Calculated properties

compound & symmetry & system & method & remark & result \\
\hline
Sn$_{2}$BiNbO$_{6}$ & R3 & - & r2SCAN+rVV10 & without LO-TO splitting & highest zone-center phonon frequency 716 cm-1 \\
Pt$_{3}$Cu$_{2}$ & R-3m & at 16 GPa & mBEEF & doubtful: the average over energy may be far from the value at the Fermi level itself, and can even change the other way & density of states within about 0.2 eV of the Fermi level 0.711 states/eV per atom \\
LiCuSc$_{2}$S$_{4}$ & I-42m & using the LiCuSc$_{2}$Se$_{4}$ cell parameters & HSE06 & without LO-TO splitting & highest zone-center phonon frequency 308 cm-1 \\
NiCuSn$_{4}$ & P4/mmm & +3.6% shear deformation between [110] and [001] & SevenNet-0 (machine-learned potential) & - & lowest optical phonon at the zone centre (negative if imaginary) 38.22 cm⁻¹ \\